1. Sn8Ni6Co3Ti8Li3 in No. 160: r2SCAN+rVV10 shear modulus of elasticity 68 GPa, elastic modulus 175 GPa
2. lithium beryllium carbide (Li3BeC2) in No. 8: r2SCAN, from the optical spectrum ω_p,intra 3.34 eV
3. Hf3Be2C4 in R-3m: DFT-r2SCAN ρ(300 K) 16 μΩ·cm
4. BiSnPt2IrHf2ScSb in No. 44: DFT-r2SCAN shear modulus of elasticity 64 GPa, elastic modulus 167 GPa
5. MoAs2Te2(10-13) slab in No. 156: r2SCAN+rVV10 (remark: perhaps lowered by a distortion) surface energy per unit area 0.8 J m⁻²
6. CuSbTeSe in No. 62: HSE06+D3 enthalpy of formation -0.2 eV/atom
7. zincblende GeSi: DFT-r2SCAN calculated Kane energy E_P of the lowest direct interband transition 20.40 eV
8. sodium calcium tin chloride (NaCaSnCl5) in No. 1: r2SCAN+rVV10 crystallographic density D_x 2.62 g/cm³, atomisation energy per atom 3.64 eV/atom
9. Sc3SnB in Pm-3m: DFT-PBEsol magnetization M 0.0 μ_B/atom
10. magnesium niobium oxide (MgNb2O4) in No. 51: r2SCAN+rVV10 calculated Kane energy E_P of the lowest direct interband transition 1.30 eV
11. sodium gallate in No. 33: DFT-r2SCAN enthalpy of formation -2.1 eV/atom
12. La6YCd in R32: anisotropic Eliashberg theory in PBEsol (remark: relaxed again into space group Fm-3m) T_c obtained by solving the anisotropic Eliashberg equations 5.4 K
13. YPaO4 in I41/amd: DFT-HSE06 enthalpy of formation -3.9 eV/atom
14. Cd2LaCsTe2S2(01-12) slab in No. 166: r2SCAN+rVV10 ionization potential 4.8 eV
15. Ga2Hg3Cu2S2Cl6 in No. 2: HSEsol static k value 6
16. Hf2C in R-3m, (10-14) surface: r2SCAN+D4 work function 3.7 eV
17. samarium indium gallium oxide (SmIn2Ga3O9) in No. 185: DFT-r2SCAN shear modulus of elasticity 75 GPa, elastic modulus 197 GPa
18. CsCu2VTe4 in C2, temperature: 600, bands: hse06, carriers: holes, doping: 19: perturbation theory (r2SCAN) ε_∞ (AMSET input) 8.4
19. palladium platinum silicide (PdPtSi) in No. 189, (20-21) surface: DFT-r2SCAN surface energy per unit area 1.6 J m⁻²
20. tetragonal inverse spinel magnesium orthostannate: DFT-r2SCAN enthalpy of formation -2.5 eV/atom
21. scandium titanium nitride (Sc2Ti2N3) in No. 12: DFT-r2SCAN bulk modulus B_0 190 GPa
22. Al2Mg2B6O(10-17) slab in No. 166: DFT-r2SCAN surface energy per unit area 2.1 J m⁻²
23. ZnMg13K14H16F26 in No. 111, carriers: holes: HSE06 with spin-orbit coupling where it matters, averaged at 300 K, over all directions direction-averaged hole mass from HSE06 0.82 m0
24. ScYLiNaSeS3 in No. 160: r2SCAN with the gap of HSE06, with independent particles extinction coefficient κ of the film at a wavelength of 193 nm 1.19, film n at 193 nm 2.23
25. Zr2BS(10-14) slab in No. 166: DFT-r2SCAN surface energy per unit area 1.3 J m⁻²
26. strontium gallium thorium nitride (SrGa4ThN6) in No. 8: DFT-PBEsol enthalpy of formation -0.8 eV/atom
27. intermetallic WPt3 in No. 194: DFT-r2SCAN mean atomic volume 15 Å3/atom
28. hafnium zirconium chloride (HfZrCl8) in No. 5: DFT-r2SCAN magnetization M 0.0 μ_B/atom
29. Sn2Al7GeSiSb7 in No. 156: DFT-HSE06 calculated direct gap E_g^dir 1.01 eV
30. iridium gallium silicide (Ir4Ga8Si) in No. 64: DFT-r2SCAN magnetization M 0.0 μ_B/atom
31. chalcopyrite AGSe, temperature: 300: r2SCAN+rVV10 r2SCAN-BTE phonon thermal conductivity at room temperature, maximised over all directions 0.71 W/(m·K), mean κ_lat at room temperature with no phonon–isotope scattering (r2SCAN phonon BTE) 0.69 W/(m·K), four-phonon contribution to the total scattering rate of heat-carrying phonons at room temperature (BTE, r2SCAN) 35.0 %, Λ at κ_cum/κ_L = 0.5 (r2SCAN phonon BTE, 300 K) 4.2 nm, lattice thermal conductivity along the a axis at room temperature from the Boltzmann transport equation with r2SCAN 0.71 W/(m·K), lattice thermal cond. κ_latt ∥ b (T = 300 K, r2SCAN, Boltzmann eq.) 0.71 W/(m·K) [measured: thermal conductivity 1.1 W/(m K) (single crystal, in the basal plane)]
32. magnesium gallium zirconium nitride (MgGa2ZrN4) in No. 7: DFT-r2SCAN enthalpy of formation -1.0 eV/atom